With HSE06, we obtain for Pd3Bi (space group Pmma) (r²SCAN geometry, cell setting with c < b < a) a product ρλ of resistivity and mean free path (constant mean free path, along a) of 19.4 ×10⁻¹⁶ Ω m², a product ρλ of resistivity and mean free path (constant mean free path, along b) of 26.1 ×10⁻¹⁶ Ω m², a product ρλ of resistivity and mean free path (constant mean free path, along c) of 14.4 ×10⁻¹⁶ Ω m² and a product ρλ of resistivity and mean free path (constant mean free path, from the conductivity's mean over directions) of 18.8 ×10⁻¹⁶ Ω m².

Calculations on LaNi2Ge2 (space group I4/mmm) (DFT-r2SCAN optimised crystal structure) with r²SCAN yield a product ρλ of resistivity and mean free path (constant mean free path, along a) of 12.2 ×10⁻¹⁶ Ω m², a product ρλ of resistivity and mean free path (constant mean free path, along c) of 9.85 ×10⁻¹⁶ Ω m² and a product ρλ of resistivity and mean free path (constant mean free path, from the conductivity's mean over directions) of 11.3 ×10⁻¹⁶ Ω m².

Calculations on safflorite (cobalt diarsenide) (space group Pnnm) (relaxed using the r2SCAN functional, c the shortest axis and b the longest) with r²SCAN + spin-orbit coupling yield a product ρλ of resistivity and mean free path (constant mean free path, along a) of 47.7 ×10⁻¹⁶ Ω m², a product ρλ of resistivity and mean free path (constant mean free path, along b) of 48.8 ×10⁻¹⁶ Ω m², a product ρλ of resistivity and mean free path (constant mean free path, along c) of 11.4 ×10⁻¹⁶ Ω m² and a product ρλ of resistivity and mean free path (constant mean free path, from the conductivity's mean over directions) of 23.2 ×10⁻¹⁶ Ω m².

With r²SCAN, we obtain for Ba3Cd2Sb4 (space group C2/m) (r2SCAN-optimized geometry with lattice parameters b < c < a) (remark: without dispersion, so weakly bound layers or chains may lie too far apart; its Fermi surface is small, so slight doping could change this greatly) a product ρλ of resistivity and mean free path (constant mean free path, from the conductivity's mean over directions) of 172 ×10⁻¹⁶ Ω m².

Calculations on SrCu2Sb2 (space group P4/nmm) (DFT-r2SCAN optimised crystal structure) with r²SCAN + spin-orbit coupling yield a product ρλ of resistivity and mean free path (constant mean free path, along a) of 14.9 ×10⁻¹⁶ Ω m², a product ρλ of resistivity and mean free path (constant mean free path, along c) of 67.0 ×10⁻¹⁶ Ω m² and a product ρλ of resistivity and mean free path (constant mean free path, from the conductivity's mean over directions) of 20.2 ×10⁻¹⁶ Ω m².

With LAK, we obtain for fcc La (space group Fm-3m) (r2SCAN structure) (remark: the structure isn't fully relaxed; the lattice has imaginary phonons at 295 K in one or more functionals) a product ρλ of resistivity and mean free path (constant mean free path) of 8.17 ×10⁻¹⁶ Ω m².

With HSE06, we obtain for Cu3Au-type HfIr3 (remark: not checked against measurements) a product ρλ of resistivity and mean free path (constant mean free path) of 9.62 ×10⁻¹⁶ Ω m².

With r²SCAN, we obtain for Y3Pd2Si3 (space group Cmcm) (r2SCAN-optimized geometry with lattice parameters a < b < c) a product ρλ of resistivity and mean free path (constant mean free path, along a) of 25.1 ×10⁻¹⁶ Ω m², a product ρλ of resistivity and mean free path (constant mean free path, along b) of 25.2 ×10⁻¹⁶ Ω m², a product ρλ of resistivity and mean free path (constant mean free path, along c) of 79.5 ×10⁻¹⁶ Ω m² and a product ρλ of resistivity and mean free path (constant mean free path, from the conductivity's mean over directions) of 32.6 ×10⁻¹⁶ Ω m².

With r²SCAN + spin-orbit coupling, we obtain for Ru2Al3 (space group I4/mmm) (remark: not checked against measurements) a product ρλ of resistivity and mean free path (constant mean free path, along a) of 13.9 ×10⁻¹⁶ Ω m², a product ρλ of resistivity and mean free path (constant mean free path, along c) of 33.6 ×10⁻¹⁶ Ω m² and a product ρλ of resistivity and mean free path (constant mean free path, averaged over directions) of 17.2 ×10⁻¹⁶ Ω m².

Calculations on Rh2Sb (space group Pnma) (r2SCAN-optimized geometry with lattice parameters b < a < c) with PBEsol yield a product ρλ of resistivity and mean free path (constant mean free path, along a) of 27.6 ×10⁻¹⁶ Ω m², a product ρλ of resistivity and mean free path (constant mean free path, along b) of 22.2 ×10⁻¹⁶ Ω m², a product ρλ of resistivity and mean free path (constant mean free path, along c) of 17.9 ×10⁻¹⁶ Ω m² and a product ρλ of resistivity and mean free path (constant mean free path, from the conductivity's mean over directions) of 21.9 ×10⁻¹⁶ Ω m².

Calculations on TaRuP (space group Pnma) (r2SCAN structure, axes b < a < c) with r²SCAN yield a product ρλ of resistivity and mean free path (constant mean free path, along a) of 36.2 ×10⁻¹⁶ Ω m², a product ρλ of resistivity and mean free path (constant mean free path, along b) of 32.2 ×10⁻¹⁶ Ω m², a product ρλ of resistivity and mean free path (constant mean free path, along c) of 64.4 ×10⁻¹⁶ Ω m² and a product ρλ of resistivity and mean free path (constant mean free path, from the conductivity's mean over directions) of 40.4 ×10⁻¹⁶ Ω m².

Calculations on LaAl2Ge2 (space group P-3m1) (DFT-r2SCAN optimised crystal structure) with r²SCAN + spin-orbit coupling yield a product ρλ of resistivity and mean free path (constant mean free path, along a) of 13.4 ×10⁻¹⁶ Ω m², a product ρλ of resistivity and mean free path (constant mean free path, along c) of 73.1 ×10⁻¹⁶ Ω m² and a product ρλ of resistivity and mean free path (constant mean free path, from the conductivity's mean over directions) of 18.4 ×10⁻¹⁶ Ω m².

With LAK, we obtain for BiPtTe (space group P213) (DFT-r2SCAN optimised crystal structure) (remark: without dispersion, so weakly bound layers or chains may lie too far apart) a product ρλ of resistivity and mean free path (constant mean free path) of 19.5 ×10⁻¹⁶ Ω m².

Calculations on Pd2B (space group Pnnm) with LAK (remark: not checked against measurements) yield a product ρλ of resistivity and mean free path (constant mean free path, along a) of 13.1 ×10⁻¹⁶ Ω m², a product ρλ of resistivity and mean free path (constant mean free path, along b) of 7.77 ×10⁻¹⁶ Ω m², a product ρλ of resistivity and mean free path (constant mean free path, along c) of 23.2 ×10⁻¹⁶ Ω m² and a product ρλ of resistivity and mean free path (constant mean free path, averaged over directions) of 12.1 ×10⁻¹⁶ Ω m².

Calculations on NaCu4S4 (space group P-3m1) (DFT-r2SCAN optimised crystal structure) with r²SCAN yield a product ρλ of resistivity and mean free path (constant mean free path, along a) of 18.7 ×10⁻¹⁶ Ω m², a product ρλ of resistivity and mean free path (constant mean free path, along c) of 3650 ×10⁻¹⁶ Ω m² and a product ρλ of resistivity and mean free path (constant mean free path, from the conductivity's mean over directions) of 27.9 ×10⁻¹⁶ Ω m².

Calculations on LaPdSn2 (space group Cmcm) (relaxed using the r2SCAN functional, a the shortest axis and b the longest) with r²SCAN + spin-orbit coupling yield a product ρλ of resistivity and mean free path (constant mean free path, along a) of 16.8 ×10⁻¹⁶ Ω m², a product ρλ of resistivity and mean free path (constant mean free path, along b) of 33.4 ×10⁻¹⁶ Ω m², a product ρλ of resistivity and mean free path (constant mean free path, along c) of 15.6 ×10⁻¹⁶ Ω m² and a product ρλ of resistivity and mean free path (constant mean free path, from the conductivity's mean over directions) of 19.5 ×10⁻¹⁶ Ω m².

Calculations on PtPb4 (space group P4/nbm) (DFT-r2SCAN optimised crystal structure) with PBEsol yield a product ρλ of resistivity and mean free path (constant mean free path, along a) of 16.1 ×10⁻¹⁶ Ω m², a product ρλ of resistivity and mean free path (constant mean free path, along c) of 14.3 ×10⁻¹⁶ Ω m² and a product ρλ of resistivity and mean free path (constant mean free path, from the conductivity's mean over directions) of 15.4 ×10⁻¹⁶ Ω m².

Calculations on LuAl (space group Pbcm) (relaxed using the r2SCAN functional, c the shortest axis and b the longest) with r²SCAN yield a product ρλ of resistivity and mean free path (constant mean free path, along a) of 30.5 ×10⁻¹⁶ Ω m², a product ρλ of resistivity and mean free path (constant mean free path, along b) of 27.9 ×10⁻¹⁶ Ω m², a product ρλ of resistivity and mean free path (constant mean free path, along c) of 15.6 ×10⁻¹⁶ Ω m² and a product ρλ of resistivity and mean free path (constant mean free path, from the conductivity's mean over directions) of 22.6 ×10⁻¹⁶ Ω m².

Calculations on Hf2Ni2Sn (space group P42/mnm) (r2SCAN structure) with PBEsol yield a product ρλ of resistivity and mean free path (constant mean free path, along a) of 32.9 ×10⁻¹⁶ Ω m², a product ρλ of resistivity and mean free path (constant mean free path, along c) of 18.2 ×10⁻¹⁶ Ω m² and a product ρλ of resistivity and mean free path (constant mean free path, from the conductivity's mean over directions) of 25.9 ×10⁻¹⁶ Ω m².

With LAK, we obtain for WCoB (space group Pnma) (r2SCAN structure, axes b < a < c) a product ρλ of resistivity and mean free path (constant mean free path, along a) of 53.0 ×10⁻¹⁶ Ω m², a product ρλ of resistivity and mean free path (constant mean free path, along b) of 27.1 ×10⁻¹⁶ Ω m², a product ρλ of resistivity and mean free path (constant mean free path, along c) of 45.6 ×10⁻¹⁶ Ω m² and a product ρλ of resistivity and mean free path (constant mean free path, from the conductivity's mean over directions) of 38.6 ×10⁻¹⁶ Ω m².

With HSE06, we obtain for CrB-type vanadium monoboride (remark: not checked against measurements) a product ρλ of resistivity and mean free path (constant mean free path, along a) of 19.6 ×10⁻¹⁶ Ω m², a product ρλ of resistivity and mean free path (constant mean free path, along b) of 13.2 ×10⁻¹⁶ Ω m², a product ρλ of resistivity and mean free path (constant mean free path, along c) of 12.5 ×10⁻¹⁶ Ω m² and a product ρλ of resistivity and mean free path (constant mean free path, averaged over directions) of 14.5 ×10⁻¹⁶ Ω m².

With RPBE, we obtain for Ni5Al3 (space group Cmmm) (axes labelled so that a is shorter than b) (remark: not checked against measurements) a product ρλ of resistivity and mean free path (constant mean free path, along a) of 11.6 ×10⁻¹⁶ Ω m², a product ρλ of resistivity and mean free path (constant mean free path, along b) of 17.5 ×10⁻¹⁶ Ω m², a product ρλ of resistivity and mean free path (constant mean free path, along c) of 11.3 ×10⁻¹⁶ Ω m² and a product ρλ of resistivity and mean free path (constant mean free path, averaged over directions) of 12.9 ×10⁻¹⁶ Ω m².

Calculations on Lu2ReC2 (space group Pnma) (r2SCAN structure, axes b < a < c) with PBEsol yield a product ρλ of resistivity and mean free path (constant mean free path, along a) of 22.8 ×10⁻¹⁶ Ω m², a product ρλ of resistivity and mean free path (constant mean free path, along b) of 22.7 ×10⁻¹⁶ Ω m², a product ρλ of resistivity and mean free path (constant mean free path, along c) of 30.9 ×10⁻¹⁶ Ω m² and a product ρλ of resistivity and mean free path (constant mean free path, from the conductivity's mean over directions) of 24.9 ×10⁻¹⁶ Ω m².

Calculations on ZrCu (space group P21/m) (r2SCAN structure, axes a < b < c) with r²SCAN (remark: the lattice has imaginary phonons at 295 K in one or more functionals) yield a product ρλ of resistivity and mean free path (constant mean free path, from the conductivity's mean over directions) of 15.3 ×10⁻¹⁶ Ω m².